First-principles data

| crystal | space group | case | method | result | experiment |
|---|---|---|---|---|---|
| tetragonal LuPt₄Al | I4/mmm, tetragonal | - | DFT-r2SCAN | volume per atom 15.9 Å^3/atom | - |
| KRuO3 | Pm-3m | - | DFT-r2SCAN | volume per atom 11.7 Å^3/atom | - |
| cubic CaMn₃Ge₄O₁₂ | Im3̄, cubic | - | DFT-r2SCAN | E_f -1.97 eV atom⁻¹ | - |
| LuSeF | Pnma | - | DFT-r2SCAN | E_f -3.12 eV atom⁻¹ | - |
| cubic CaBi₃ | Pm3̄m, cubic | - | DFT-r2SCAN | density ρ 9.02 g/cc; energy relative to competing phases 74 meV atom⁻¹; cohesive energy E_c 2.63 eV atom⁻¹; density of states at the Fermi energy 0.41 per eV per atom | - |
| Sr2CrRuO6 | I4/m | double counting: following, kelvin: 600 | PBEsol+DMFT at 600 K, paramagnetic | energy gap from paramagnetic DMFT 1.2 eV; largest dynamically screened local magnetic moment along a single axis in the paramagnetic phase (DMFT) 2.8 μB; largest unscreened (instantaneous) local moment along one axis within DMFT 3.01 μB | - |
| orthorhombic Tl₂O₃ (thallic oxide) | Pnma, orthorhombic | - | DFT-r2SCAN | total magnetic moment per atom 0.00 Bohr magnetons per atom | - |
| hexagonal Sc₃Si₅ | P6̄2m, hexagonal | - | DFT-r2SCAN | E_f -0.63 eV atom⁻¹ | Sc3Si5 (AlB2 type, P6/mmm): formation enthalpy -569 kJ/mol, or -0.737 eV/atom (298 K) |